Simulation summary

Crystal	Symmetry	Case	Theory	Remark	Result
Cs3TaO4 (cesium tantalum oxide)	#121	(100) face, slab thickness = 9.2 Å	HSE12s	-	E_vac − E_CBM 1.68 eV
La4In3	R-3	(10-10) surface, 8.4 Å film	DFT-HSE06	-	vacuum work function 3.12 eV
CaYSe2	P4/mmm	S substituting for Se (next to 4 Ca and 2 Y), 25% S	MS2	-	DOS within ~0.4 eV of E_F 0.301 states/eV per atom
Ca6Pt5Au intermetallic	#71	(001) face, slab thickness = 7.3 Å	DFT-PBEsol	-	theoretical band gap E_g 0.00 eV
CsPbBr3 (cesium lead bromide)	#63	-	DFT (LDA)	doubtful: it includes the strain energy of another functional's geometry	formation energy per atom -1.53 eV per atom
CaMg5As4	P-3m1	Al substituting for Mg (site 1 of 3), 1 in 35	DFT-r2SCAN	-	lattice constant a 4.307 Å; c lattice constant 13.83 Å; average nearest-neighbor distance at the 6-coordinate dopant site 2.926 Å; volumetric strain based on volume per atom -0.060 %
BaInP	P4/nmm	neutral In vacancy, 24-atom cell, from the pure elements	DFT-r2SCAN	-	formation energy E_f 1.70 eV
Pt5PdGe2Si	Amm2	(010) surface, 22.8 Å film	DFT (LDA)	-	vacuum work function 5.27 eV
tetragonal BaMoO4	-	Pb_Mo defect, 1/4 substitution	GW (G₀W₀@HSE06)	-	theoretical energy gap between occupied and unoccupied states 3.671 eV
Ta7Mo intermetallic	#166	-	PET-OMat-S (machine-learned potential)	-	arithmetic mean of the Voigt and Reuss shear moduli 37.41 GPa; Young's modulus (Voigt–Reuss–Hill average) 105.4 GPa; stiffness matrix element C11 237.9 GPa; stiffness matrix element C12 170.9 GPa; stiffness matrix element C13 164.7 GPa; stiffness matrix element C33 246.1 GPa
TiNbWAl intermetallic	#216	W_Ti[0] defect, 32-atom supercell, referenced to the pure elements	DFT-HSE06	doubtful: it includes the strain energy of another functional's geometry	formation energy E_f 1.60 eV
NbRu2RhAl2 intermetallic	#99	(110) face, slab thickness = 4.3 Å	DFT-r2SCAN	-	vacuum work function 4.59 eV
CaMn4Ge6 (calcium manganese germanide)	#121	(100) face, slab thickness = 9.5 Å	DFT-PBEsol	-	surface energy σ 1.59 J/m2
HfPt2S6 (hafnium platinum sulfide)	#148	Y_Hf defect, 1/4 substitution	r2SCAN+D3(BJ)	-	theoretical largest energy gap near the Fermi level 1.385 eV; theoretical energy gap between occupied and unoccupied states 0.000 eV
Hf3InN2 (hafnium indium nitride)	#194	Al_In defect, 1/6 substitution	DFT-r2SCAN	-	lattice constant a 3.196 Å; c lattice constant 20.16 Å; average nearest-neighbor distance at the 12-coordinate dopant site 3.105 Å; volumetric strain based on volume per atom -0.785 %
V5RuFe4 intermetallic	#123	-	BLYP	-	DOS within ~0.2 eV of E_F 1.230 states/eV per atom; spin polarisation in the vicinity of the Fermi level 48.33 %; largest atomic spin magnetic moment 1.155 μ_B
Y2Pt2Bi intermetallic	#127	-	DFT (LDA)	doubtful	DOS within ~0.4 eV of E_F 0.427 states/eV per atom
Cd3SeTe2	#3	Se_Te[0] defect (site 1 of 3), 24-atom host supercell	DFT-HSE06	-	mean radial displacement of the defect's first coordination shell (positive outward) -0.123 Å; maximum host-atom displacement 0.129 Å
Sr3SSe2(010)	#71	slab thickness = 9.2 Å	DFT-PBEsol	-	valence band maximum below the vacuum level 4.48 eV
Ge3S2I2	#12	sheet, 1-layer-thick film	DFT-r2SCAN	-	electron band mass 0.16 mₑ
ScPtNiSn intermetallic	#216	(110) face, slab thickness = 6.8 Å	DFT-r2SCAN	-	mean NN distance 2.663 Å; slab thickness d between the centres of the outermost atoms 4.728 Å; minimum interatomic distance 2.537 Å
Hf5Ga2C3	C2/m	-	TM	-	DOS within ~0.4 eV of E_F 0.270 states/eV per atom
UBC(100)	#63	slab thickness = 3.6 Å	PBEsol+SOC	doubtful: it includes the strain energy of another functional's geometry	surface energy σ 2.71 J/m2
Ba3SrCa4Bi4S2	Amm2	-	DFT-r2SCAN	-	mean atomic volume 36.0 Å³ per atom
Cu2Al3 intermetallic	#164	Pb_Cu defect, 1/12 substitution	DFT-HSE06	-	DOS within ~0.4 eV of E_F 0.237 states/eV per atom
D011 NiAl3	-	Mn_Ni defect, 1/8 substitution	DFT-HSE06	-	DOS within ~0.4 eV of E_F 0.257 states/eV per atom
HfCoGe2 (hafnium cobalt germanide)	#129	Ti_Hf defect, 1/8 substitution	PET-OMat-S (machine-learned potential)	-	substitutional energy 0.36 eV
TaNbC	P3m1	V substituting for Nb, 16.7% V	DFT (LDA)	-	DOS within ~0.4 eV of E_F 0.434 states/eV per atom
SrAuZnSi2	I-4m2	(100) surface, 6.4 Å film	SevenNet-l3i5 (machine-learned potential)	-	surface energy σ 0.59 J/m2
NbRhPtZn intermetallic	#119	H_i[0] defect, 32-atom host supercell	WC	-	DOS within ~0.4 eV of E_F 0.519 states/eV per atom
Y2PtIn intermetallic	#123	(110) face, slab thickness = 5.0 Å	DFT-HSE06	doubtful: it includes the strain energy of another functional's geometry	surface energy σ 0.95 J/m2
TiNbV intermetallic	#129	(110) face, slab thickness = 8.9 Å	HSE12s	-	theoretical band gap E_g 0.00 eV